Computed values

Li3MgOsO5 (C2/c) / r2SCAN meta-GGA / maximum atomic magnetic moment μ_max 1.38 μ_B / volume magnetization μ0M 0.39 T
Rb2Mn5O8 (C2) / r2SCAN meta-GGA (remark: the magnetic order is undecided) / maximum atomic magnetic moment μ_max 3.96 μ_B / volume magnetization μ0M 0.00 T / energy advantage of parallel spin alignment over the best alternative arrangement -98.8 meV per magnetic atom
NiNb3S6 (P6322) / r2SCAN meta-GGA / maximum atomic magnetic moment μ_max 1.20 μ_B / volume magnetization μ0M 0.00 T / modulus of the electron spin polarization P(EF) 0.0 % / energy advantage of parallel spin alignment over the best alternative arrangement -14 meV per magnetic atom
CaCo2MnO6 (P63/m) / r2SCAN meta-GGA / maximum atomic magnetic moment μ_max 2.54 μ_B / volume magnetization μ0M 0.31 T / energy advantage of parallel spin alignment over the best alternative arrangement 0.0 meV per magnetic atom